ωB97X-D3(BJ) gives gaseous ZnFCl⁺ (doublet, cation of: chlorofluorozinc) a Zn Hirshfeld charge of 0.86 e, a F Hirshfeld charge of -0.28 e, a Cl Hirshfeld charge of 0.42 e, a Zn Hirshfeld spin population of 0.03, a F Hirshfeld spin population of 0.01 and a Cl Hirshfeld spin population of 0.96.
ωB97M-V//ωB97X-D3(BJ) gives gaseous Ga(OEt)3 (name: triethoxogallium) a contribution of oxygen 2p atomic orbitals to the molecular orbital that loses an electron on vertical ionization of 74 %, a contribution of carbon 2p atomic orbitals to the molecular orbital that loses an electron on vertical ionization of 14 %, a contribution of hydrogen 1s atomic orbitals to the molecular orbital that loses an electron on vertical ionization of 8 % and a r.m.s. radius of the orbital that loses an electron on vertical ionisation of 1.9 angstrom.
r2SCAN+rVV10 gives single Ir atom on freestanding h-BN monolayer with a 21.8° tilt grain boundary of pentagon-heptagon (5-7) pairs containing N-N bonds (in its adsorbed configuration, reached from the upper face) a net atomic charge of Ir from Bader analysis of -0.09 e, a Hirshfeld spin population of Ir, N↑ − N↓ of 0.95 μB, a total spin moment M_tot of 1 μB, a shortest Ir-N distance of 2.00 angstrom and a shortest Ir-B distance of 2.23 angstrom.
ωB97M-V//ωB97X-D3(BJ) gives gaseous Mo(CO)3(CNMe)⁺ (cation of: tricarbonyl(methyl isocyanide)molybdenum) a spin multiplicity of the lowest electronic state of 2.